Computed values

Pd6CuZn2 (space group Fmmm), (100) surface, 8.0 Å film; r²SCAN; γ_surf 1.64 J m-2
ScHf₂Al₉ (space group P4/mmm, No. 123), neutral Hf-on-Al antisite (HfAl) (site 3 of 4), simulation box of 24 atoms; PBEsol; N(E) within ~0.4 eV of EF 0.388 states/eV per atom
SrZnC₂N₄ (space group P2₁/m, No. 11), neutral Sr monovacancy (VSr), 32-atom cell, chemical potentials of the pure elements; MACE-MPA-0 (machine-learned potential); formation energy E_f 6.12 eV
GaAl₂PSb₂ (space group Cm, No. 8), As at the P position (AsP), site fraction 1/6; r²SCAN; theoretical widest gap in the density of states around EF 1.057 eV; theoretical ε(lowest unoccupied) − ε(highest occupied) 1.057 eV
SrMgPd (space group Pnma, No. 62), (100) surface plane, d_slab = 15.0 Å; PBEsol; γ_surf 0.93 J m-2
CaRh₂B₂ (space group Fddd, No. 70), (010) surface plane, d_slab = 6.9 Å; r2SCAN+SOC; work function Φ 4.15 eV
Cu2Co8Ni (space group C2/m); PET-OMat-S (machine-learned potential); Hill shear modulus 82.93 GPa; modulus of elasticity (Hill average) 215.8 GPa; maximum phonon frequency at Γ (simulation cell) 268.9 cm⁻¹; Hill-averaged Poisson ratio 0.301; longitudinal sound velocity vl (polycrystalline) 5.688 km/s; isotropic aggregate VS 3.035 km/s
Nb₆Mo (space group C2/m, No. 12), (100) surface plane, d_slab = 15.3 Å; SOGGA; N(E) within ~0.2 eV of EF 1.167 states/eV per atom
Pd₆Sb₂P (space group P6̄2m, No. 189); PBEsol; N(E) within ~0.2 eV of EF 0.584 states/eV per atom
Nb₅W (space group Cmmm, No. 65), neutral Nb monovacancy (VNb) (next to 4 Nb and 4 W), W-rich limit, 24-atom supercell; PBEsol; formation energy E_f 3.75 eV
LaZrSbO₆ (space group P312, No. 149), (112̄0) surface plane, d_slab = 8.1 Å; HSE12s; theoretical electronic band gap 4.52 eV
MoRh₄ (space group I4/m, No. 87), (110) surface plane, d_slab = 8.5 Å; PBEsol; work function Φ 4.61 eV
VCr₃Al₅ (space group Imm2, No. 44); PBEsol; spin polarization P close to the Fermi level -1.17 %; maximum phonon frequency at Γ (simulation cell) 379.6 cm⁻¹; largest on-site spin moment 0.771 Bohr magnetons; Hill-averaged Poisson ratio 0.268; longitudinal sound velocity vl (polycrystalline) 7.027 km/s; isotropic aggregate VS 3.954 km/s
NiAu₃As₈ (space group R3̄, No. 148), Pd at the Au position (PdAu), doped with 8.33% palladium; PBEsol; N(E) within ~0.4 eV of EF 0.405 states/eV per atom
HfCoSi (space group Pnma), W substituting for Hf, 1 in 8; PET-OMat-S (machine-learned potential); substitution energy E_sub 1.32 eV
Y2ScAu (space group Imm2), (100) surface, 3.6 Å film; r²SCAN; work function Φ 3.00 eV
HfTa5Mo4 (space group P4/mmm), (110) surface, 9.1 Å film; HSE12; N(E) within ~0.2 eV of EF 0.523 states/eV per atom
ordered Sr₀.₅Ca₀.₅TiO₃ (space group I4̄2m, No. 121), (100) surface plane, d_slab = 5.4 Å; HSE06; ionization potential (IP) 6.56 eV
BeZn3Se4 (space group I-42m), (100) surface, 8.3 Å film; PBEsol; EA 4.93 eV
Li4SiGeS6 (space group Cm); PBEsol+D3(BJ); hole effective mass mh* harmonically averaged over directions 0.967 m₀
Ca₂Rh₃As (space group R3̄m, No. 166), neutral As-on-Rh antisite (AsRh), 24-atom cell, chemical potentials of the pure elements; r²SCAN; formation energy E_f -0.03 eV
IrRh₂Co₄ (space group C2/m, No. 12); PBEsol+DMFT; largest long-lived d-shell local moment in the paramagnetic state 0.816 Bohr magnetons; largest instantaneous d-shell magnetic moment 1.667 Bohr magnetons; quasiparticle mass renormalisation 1.914
MgSc₂Co (space group P4/mmm, No. 123), (110) surface plane, d_slab = 6.6 Å; HISS; spin polarization P close to the Fermi level -4.37 %; largest on-site spin moment 1.673 Bohr magnetons
La₅P₄S (space group I4/mmm, No. 139), (100) surface plane, d_slab = 8.4 Å; r2SCAN+SOC (remark: doubtful: it includes the strain energy of another functional's geometry); γ_surf 1.25 J m-2
ordered Ga₀.₇₅Al₀.₂₅P₀.₅Sb₀.₅ (space group Pm, No. 6); LDA; theoretical ε(lowest unoccupied) − ε(highest occupied) 0.135 eV
Nb₅Al₃ (space group I4/mcm, No. 140); r2SCAN+D3(BJ)-ATM; volume 17.0 Å³ per atom
Nb₄NiPt₃Si₈ (space group I4̄2m, No. 121); PBEsol; formation energy -0.61 eV per atom
V₆RhPt (space group Pm3̄, No. 200), Pd at the Rh position (Pd_Rh), site fraction 1/4; PET-OMAD-S (machine-learned potential); substitution energy E_sub 0.62 eV
BaRuIrAs₂, (100) thin film, with a thickness of about 8 Å; r²SCAN; work function Φ 3.90 eV
MgPb₃S₄ (space group R3̄m, No. 166), (112̄0) surface plane, d_slab = 8.1 Å; LDA (remark: doubtful: it includes the strain energy of another functional's geometry); γ_surf 0.52 J m-2
Pb₃SeTe₂ (space group Pmmn, No. 59), (010) surface plane, d_slab = 6.4 Å; r²SCAN; theoretical direct band gap 1.537 eV
FeAl₅Cd (space group Ama2, No. 40); r²SCAN; average nearest-neighbor distance around Cd (CN = 11) 2.867 Å